Compound, Case, Method, Remark, "Calculated bandgap shift upon doping, measured between the host-like band edges [eV]"
F-43m CdTe host with sodium incorporated at 1.56% of the cadmium lattice positions (2.3×10²⁰ cm⁻³), "regular array of uncharged dopant atoms, r2SCAN+rVV10-optimized cell of the undoped host, spin-orbit effects omitted", TASK on r2SCAN geometries, the same calculation in HSE06 missed its lab check, 0.017
wurtzite CdSe (P63mc) with Br on 2.78% of the Se sites (4.9×10²⁰ cm⁻³), "periodic array of neutral dopants, at the undoped r2SCAN+rVV10 lattice, no spin-orbit coupling", HSE06 on r2SCAN geometries, this method missed its lab check, -0.056
F-43m InP host with nitrogen incorporated at 3.12% of the phosphorus lattice positions (6.1×10²⁰ cm⁻³), "regular array of uncharged dopant atoms, r2SCAN+rVV10-optimized cell of the undoped host, spin-orbit effects omitted", LAK on r2SCAN geometries, the same calculation in HSE06 missed its lab check, -0.454
Ge (Fd-3m) with Ti on 0.781% of the Ge sites (3.4×10²⁰ cm⁻³), "periodic array of neutral dopants, at the undoped r2SCAN lattice, no spin-orbit coupling, conduction band edge taken at L", LAK on r2SCAN geometries, the same calculation in HSE06 missed its lab check; other states lie between the host-like edges, 0.099
"Hg-substituted GaAs (F-43m, Ga-site dopant fraction 6.25%, dopant concentration 1.4×10²¹ cm⁻³)", "neutral dopants arranged periodically, fixed undoped r2SCAN cell, without spin-orbit interaction", HSE06 on r2SCAN geometries, this method missed its lab check, -0.155
F-43m BP host with tellurium incorporated at 1.56% of the phosphorus lattice positions (6.7×10²⁰ cm⁻³), "neutral dopants arranged periodically, fixed undoped r2SCAN cell, without spin-orbit interaction", HSE06 on r2SCAN geometries, this method missed its lab check, -0.054
"germanium-doped α-Ga2O3 (R-3c), 3.12% Ga-site substitution, 1.3×10²¹ cm⁻³", "neutral dopants arranged periodically, fixed undoped r2SCAN cell, without spin-orbit interaction", LAK on r2SCAN geometries, the same calculation in HSE06 missed its lab check, -0.099
"Zn2SnO4 (P4122) with F replacing 6.25% of the O atoms, i.e. 3.1×10²¹ F atoms per cm³", "periodic array of neutral dopants, site beside 3 Zn and 1 Sn, at the undoped r2SCAN lattice, site symmetry 1, no SOC", HSE06 on r2SCAN geometries, "this method missed its lab check; another form is close in energy, and other methods may prefer it", -0.457
InGaZnO4 (space group R3m) with 4% Nb substitution on the Ga sublattice (4.9×10²⁰ cm⁻³), "host crystal with unmixed Ga and Zn layers at its undoped r2SCAN lattice constants, regularly spaced neutral dopants on sites with mirror symmetry only, without spin-orbit effects", TASK on r2SCAN geometries, the same calculation in HSE06 missed its lab check, -0.003
F-43m AlSb host with carbon incorporated at 1.56% of the antimony lattice positions (2.7×10²⁰ cm⁻³), "regular array of uncharged dopant atoms, r2SCAN+rVV10-optimized cell of the undoped host, spin-orbit effects omitted", r²SCAN, the same calculation in HSE06 missed its lab check, -0.037
diamond (Fd-3m) with Bi on 0.781% of the C sites (1.4×10²¹ cm⁻³), "periodic array of neutral dopants, at the undoped r2SCAN lattice, no spin-orbit coupling", r²SCAN, not checked against measurements; its carriers are neither clearly free nor bound, -0.304
InGaZnO4 (space group R3m) with 4% Hf substitution on the In sublattice (4.9×10²⁰ cm⁻³), "Ga and Zn in different layers, q = 0 dopant with periodic images, r2SCAN lattice of the undoped host, site point group 3m, no SOC", TASK on r2SCAN geometries, "the same calculation in HSE06 missed its lab check; another form is close in energy, and other methods may prefer it", 0.001